First-principles data

Cd2Zn4S5Se [P3m1] by PET-OMat-S (machine-learned potential) => atomic volume 22.6 Å³ per atom
CuAl4MnSe8 [R3m, rhombohedral] by DFT (PBEsol) => atomic volume 20.5 Å³ per atom